## isolated neutral Fe–Sb atom pair, most stable electronic state found, E = 0 for the dissociated atoms
scalar-relativistic CCSD(T) results
remark: not checked against measurements
interaction energy ΔE_int at 0.7 Å: 635.7 eV
interaction energy ΔE_int at 0.8 Å: 393.5 eV
interaction energy ΔE_int at 1 Å: 163.7 eV
interaction energy ΔE_int at 1.1 Å: 105.0 eV
interaction energy ΔE_int at 1.3 Å: 43.89 eV
interaction energy ΔE_int at 1.5 Å: 18.36 eV

## Y–S bond in gas-phase YS
CCSD(T)//ωB97X-D3(BJ) results
remark: not checked against measurements; an atom's spin-orbit lowering may be too small
ΔE_diss(0 K): 5.26 eV

## isolated neutral Ti–Y atom pair, energetically lowest electronic state obtained
scalar-relativistic r2SCAN results
energy of the second-lowest electron configuration found relative to the lowest at r = 1.4 Å: 0.17 eV
energy of the second-lowest electron configuration found relative to the lowest at r = 1.5 Å: 0.04 eV
energy of the second-lowest electron configuration found relative to the lowest at r = 1.6 Å: 0.23 eV
energy of the second-lowest electron configuration found relative to the lowest at r = 1.8 Å: 0.16 eV
energy of the second-lowest electron configuration found relative to the lowest at r = 2.2 Å: 0.05 eV

## amorphous Ga-Zn-O with Ga:Zn = 5:1, Ga atom (neighbours O at 1.83, 1.84, 1.85 and 1.86 Å; nearest metal Ga at 3.05 Å; 2.5 Å from the defect) at interstitial H (charge +1; as a hydroxyl; nearest metals Ga at 2.3 Å, Ga at 2.4 Å, Ga at 2.5 Å, Ga at 2.5 Å and Ga at 3.1 Å)
LAK on r2SCAN geometries results
remark: such values missed their lab check; a learned potential made the glass
⁷¹Ga C_Q: 20.5 MHz
quadrupolar asymmetry: 0.33

## regular hafnium-oxygen bond near the interface of amorphous HfO2 on amorphous InGaZnO4, 1.5 Å into the amorphous HfO2 from interface 2, total charge 0, reaction: Hf-O + H2 → Hf-H + H-O
r2SCAN meta-GGA results
remark: one path at one site in one model; more than one step, with one saddle converged; only H's modes are counted, with one too many at the saddle; not checked against measurements
zero-point energy contribution to the forward reaction barrier for hydrogen (¹H): 0.027 eV
change in forward barrier height due to zero-point energy, deuterated: 0.019 eV
zero-point contribution to the barrier of the back reaction with hydrogen: -0.075 eV
zero-point energy correction to the reverse barrier for deuterium: -0.053 eV
ZPE correction to ΔE_rxn with ordinary hydrogen (protium): 0.102 eV
ΔE_ZPE (reaction, D): 0.072 eV

## reaction H2* → 2 H* on Si-terminated tetragonal MoSi2(112) precovered with 14.5 O per nm², surface cell area 1.24 nm²
harmonic transition-state theory on rev-vdW-DF2 results
remark: this method missed its lab check on clean surfaces' barriers; the layer has a lower arrangement that the search missed; the surface itself rearranges; may include a further rebuilding of the surface
log10 of the probability of reaction per impinging gas molecule at 300 °C, provided the layer does not block it: -10.6

## gas-phase dissociation ZnMe(NEtMe) → ZnMe + NEtMe
CCSD(T)//ωB97X-D3(BJ) results
remark: not checked against measurements
ΔE_diss(0 K): 3.26 eV

## gaseous SeCl(NHMe), name: chloro(methylamido)selenium
binary-encounter-Bethe (BEB) theory on Hartree-Fock orbitals with an ωB97M-V threshold results
remark: not checked against measurements
total ionisation cross section σ_ion for 70 eV electrons: 12.1 Å²
total ionisation cross section σ_ion for 100 eV electrons: 11.6 Å²
total ionisation cross section σ_ion for 200 eV electrons: 9.00 Å²
total ionisation cross section σ_ion for 500 eV electrons: 5.18 Å²
total ionisation cross section σ_ion for 1000 eV electrons: 3.11 Å²

## amorphous HfO2 with 6.7×10¹⁴ OH/cm², reaction O-H* + MoCl5 → O-MoCl4* + HCl at a full inhibitor layer of butylphosphonic acid (bound by BuPO3H2 + OH* → PC4H10O3* + H2O; 3.3 per nm²), less one molecule per cell,, 1.19 nm² periodic slab, gas held at 10 Pa
transition-state theory on rev-vdW-DF2//r2SCAN+rVV10 results
remark: not checked against measurements; a product has no bond to the surface, and might desorb; from a constrained structure, not a true saddle; one patch of a glass that a learned potential made; the separated products may be too high; with estimated vibrations
log10 of the net turnover frequency in s⁻¹ at 250 °C, neglecting competing reactions: 3.7
log10 of the net turnover frequency in s⁻¹ at 400 °C, neglecting competing reactions: 2.5
log10 of the net turnover frequency in s⁻¹ at 550 °C, neglecting competing reactions: 1.7

## SiH2I2 adsorbed on Ge(100)-(2×1), with one Cl on each dimer atom, coverage 0.78 per nm², intact
HSE06-D3//r2SCAN+rVV10 results
remark: not checked against measurements; at best metastable, as a reacted form is lower in r2SCAN+rVV10
adsorption energy, defined as E(adsorbate/surface) − E(surface) − E(free adsorbate): -0.45 eV

## MgSiO3 in non-crystalline form, reaction Si-O + NH3 → Si-NH2 + H-O of one molecule with one Si-O bond, single representative site, bond length 1.61 Å, nearest neighbors 4 O for the attacked Si and 1 Si and 3 Mg for the leaving O, whose other bonds lie at 82°, 99° and 113° to the breaking bond
transition-state theory on r2SCAN+rVV10 results
remark: not checked against measurements; a learned potential made the glass; other bonds change too; may be several orders of magnitude too high; the search is unsure in glasses with a metal; the attacked bond doesn't fully break; no tunnelling or back reaction
lg r at 25 °C (reaction frequency r per bond in s⁻¹, gas uptake equilibrated at 1 bar): -36.3

## gaseous α-terpinene, name: 1-isopropyl-4-methyl-1,3-cyclohexadiene
B2GP-PLYP-D3(BJ)//ωB97X-D3(BJ) results
first vertical ionization energy: 7.59 eV
adiabatic IP: 7.31 eV

## bare Mo(110) versus amorphous HfO2 with 6.7 F per nm², initial uptake of MoF6 with no inhibitor, precursor pressure at the surface 10 Pa
transition-state theory on optB88-vdW//r2SCAN+rVV10 (no better than guessing on published processes) results
remark: r2SCAN+rVV10 missed its lab check on sticking probabilities; first steps on ideal surfaces, not a film's selectivity; one patch of a glass that a learned potential made; the limits are for a further step that takes 1 s or no time; the slab has a lower form; this approach missed its lab check on selectivity; uptake on Mo(110) may be too high
lower limit of log10 of the uptake rate on Mo(110) over that on fluorinated HfO2 (400 °C): 0.0
lower limit of log10 of the uptake rate on Mo(110) over that on fluorinated HfO2 (550 °C): 0.0
upper limit of log10 of the uptake rate on Mo(110) over that on fluorinated HfO2 (400 °C): 1.7
upper limit of log10 of the uptake rate on Mo(110) over that on fluorinated HfO2 (550 °C): 4.3

## parallel-aligned WS2 bilayer undergoing in-plane interlayer translation from AbA BcB to AbA CaC registry, 4 GPa out-of-plane compression, bottom-to-top site notation, anions capitalized
r2SCAN+rVV10 results
remark: this method missed its lab check
shear DW width (FK model): 2.85 nm

## unsupported 5-cation-layer Hf0.5Zr0.5O2 (111) slab cleaved from the monoclinic P21/c phase, 1 NH3 adsorbed on each side of the slab per 49 Å² cell, alternating Hf and Zr cation planes
one-shot HSE06 on r2SCAN+rVV10 orbitals and geometries results
remark: not checked against measurements; sensitive to the arrangement of H
ΔIP vs. bare film (bulk VBM reference, mean of both surfaces): -1.19 eV

## ordered Mg0.5Cd0.5Ag (space group Fm-3m), orientation-averaged, single crystal, diffuse surface scattering (p = 0)
PBEsol + a Boltzmann size-effect model results
remark: not checked against measurements; its bulk resistivity comes from a calculation that missed its lab check
line resistivity at 295 K (5 nm CD, aspect ratio 1): 22.3 μΩ-cm
line resistivity at 295 K (10 nm CD, aspect ratio 1): 13.4 μΩ-cm
line resistivity at 295 K (20 nm CD, aspect ratio 1): 8.83 μΩ-cm
line resistivity at 295 K (50 nm CD, aspect ratio 1): 6.08 μΩ-cm

## gaseous Ni(SiH3)Cl
PBE0-D3(BJ)//ωB97X-D3(BJ) results
remark: the singlet is spin-contaminated, so the true gap may be twice this
relative energy of the singlet (triplet taken as zero): 30.7 kJ mol⁻¹

## Al substituting for Te in free-standing monolayer 2H-MoTe2
rev-vdW-DF2 results
remark: a lower bound, as the guest's own compounds aren't counted; not checked against measurements
formation energy of the neutral defect under Mo-rich conditions, with μ_Al referenced to fcc Al: 1.85 eV
formation energy of the neutral defect under Te-rich conditions, with μ_Al referenced to fcc Al: 2.12 eV

## am-InGaZnO4, O atom (bonded to 2 In and 1 Ga; 3.17 Å from the defect) at an O vacancy holding one H (charge -1; as H on metal; the missing O was bonded to 2 In and 1 Ga; nearest metals In at 1.9 Å, In at 2.5 Å, Ga at 3.1 Å, Ga at 3.7 Å and Ga at 3.8 Å)
HSE06 on r2SCAN geometries results
remark: such values missed their lab check; a learned potential made the glass; it may ionize in a larger cell; metals trap two of the electrons, and in HSE06 such forms are almost never as stable as charge +1
¹⁷O C_Q: 4.48 MHz

## wurtzite GaN (space group P63mc), Au on Ga's site
r2SCAN with HSE06 band edges results
zero-phonon line for hole capture in charge state -1: 1.70 eV
lattice reorganization energy λ (h⁺ capture, initial q = -1): 0.39 eV
average phonon energy ⟨ħω⟩ for hole trapping at a defect of charge -1: 53 meV
Huang–Rhys factor S (lower bound, hole capture, q = -1): 7.4
ΔE_b (classical, nonradiative hole capture, q = -1): 1.10 eV
emission linewidth at 300 K for hole capture by the -1 charge state: 0.38 eV

## reaction NH3* + O* → NH2* + OH* on Si-terminated NiSi2(111)
r2SCAN+rVV10//rev-vdW-DF2 results
remark: not checked against measurements
reaction energy with each species adsorbed separately: -1.22 eV

## gaseous ZnH(CF3)⁺, doublet, cation of: hydrido(trifluoromethyl)zinc
ωB97X-D3(BJ) results
Hirshfeld atomic charge of Zn: 0.68 e
Hirshfeld atomic charge of H: -0.01 e
Hirshfeld charge of the trifluoromethyl group: 0.33 e
Zn Hirshfeld spin population: 0.14
H Hirshfeld spin population: 0.11
Hirshfeld α − β electron population of the CF₃ ligand: 0.75

## N-doped tetragonal (P42/nmc) ZrO2 with N on 3.12% of anion sites and charge-compensating O vacancies on 1.56% of O sites, coherent with the polar phase's (001) plane at -2% biaxial strain, in its own energetically preferred orientation, Zr32O61N2 simulation cell
r2SCAN meta-GGA results
remark: not checked against measurements
average high-frequency dielectric constant ε_∞: 5.18

## interstitial-type H defect near the boundary of non-crystalline Al2O3 on non-crystalline InGaZnO4, on the a-Al2O3 side, 5.2 Å from interface 2, bonds: 1 O at charge +1, 3 Al at charge -1, Fermi level at the valence band maximum of a-InGaZnO4, chemical potential from H2 molecules
HISS results
remark: one site in one model; its depth differs with its charge; not checked against measurements
E_f (q = -1): 5.25 eV

## homogeneous gas-phase protolytic reaction between RhCl(PF3)2 and N2H4 producing Rh(NH2NH)(PF3)2 and HCl
ωB97X-D3(BJ) results
distance between the Rh and Cl atoms of the reacting bond in the first reactant: 2.26 Å
Rh-Cl Mayer BO (reacting bond, reactant 1): 0.86
Hirshfeld partial charge on the Rh atom of the first reactant: 0.13 e
bond distance d(H–N) (reactant 2, reacting bond): 1.02 Å
Mayer bond order of the reacting H-N bond in the second reactant: 0.99

## a-MoO3 surface (4.1 OH nm⁻²) representing the native oxide of molybdenum, reaction [C2H5O]* + MoCl5 → Cl* + [C2H5O]MoCl4 at a full inhibitor layer of ethanol (bound by EtOH + OH* → C2H5O* + H2O; 3.4 per nm²), 1.46 nm² periodic slab, gas held at 10 Pa
transition-state theory on optB88-vdW//r2SCAN+rVV10 results
remark: not checked against measurements; in the adsorbed product the ligand only bridges to the surface; one patch of a glass that a learned potential made; with estimated vibrations
log10[k_des(product) (s⁻¹)] at 400 °C: 12.4

## isolated neutral Co–Tc atom pair, head-on impact, CM-frame energies, lowest electronic state obtained
scalar-relativistic LDA results
remark: not checked against measurements
r_min(E = 1000 eV): 0.599 Å
r_min(E = 3000 eV): 0.422 Å

## dissociative electron ionisation of an isolated SeOBr2 molecule giving neutral SeBr2, O⁺ and 2 outgoing electrons
B2GP-PLYP-D3(BJ)//ωB97X-D3(BJ) results
remark: not checked against measurements
0 K thermochemical threshold energy: 17.18 eV

## the reaction H2* + F* → HF* + H* on Ir(111) precovered with 7.8 F per nm², 1.03 nm² cell
harmonic transition-state theory on optB88-vdW//rev-vdW-DF2 results
remark: the same calculation in rev-vdW-DF2 missed its lab check on clean surfaces' barriers; an adsorbed state may be short-lived; may be too fast, as any rise to the separated fragments isn't counted
log10 k_fwd (s⁻¹ per site, unit coverages) at 200 °C: 11.4
log10 k_fwd (s⁻¹ per site, unit coverages) at 300 °C: 11.5
log10 k_fwd (s⁻¹ per site, unit coverages) at 400 °C: 11.7

## CH3C(C)C(C)CH* → CH2C(C)C(C)CH* + H* on Ru(10-11)
harmonic transition-state theory on RPBE//rev-vdW-DF2 results
log10 of the forward rate constant in s⁻¹ at 200 °C: 6.1
log10 of the forward rate constant in s⁻¹ at 300 °C: 7.2
log10 of the forward rate constant in s⁻¹ at 400 °C: 8.0
log10(k_rev/s⁻¹) at 300 °C, per site at unit coverages: 6.3

## monoclinic (P21/c) HfO2 with Al on 6.25% of the cation sites, Ti on 3.12% of the cation sites and compensating vacancies on 1.56% of the O sites, stress-free, one quasi-random Hf29Al2TiO63 cell
r2SCAN+rVV10 results
theoretical density: 9.604 g cm⁻³
effective polar phonon frequency ω_eff: 338 cm-1

## am-Ga2O3, O atom (bonded to 3 Ga; 3.54 Å from the defect) at interstitial H (charge -1; as H on metal; nearest metals Ga at 1.6 Å, Ga at 1.7 Å, Ga at 2.5 Å, Ga at 2.6 Å and Ga at 3.2 Å)
r2SCAN meta-GGA results
remark: not checked against measurements; a learned potential made the glass; usually not the lowest form at this charge; without the cell's charged background, about 0.2 eV higher per unit of positive charge; with the core hole its sign may differ
O 1s binding energy shift without final-state effects, relative to the O average in the defect-free film: -0.23 eV
O 1s binding energy shift without final-state effects, relative to the same atom in the absence of the defect: -0.07 eV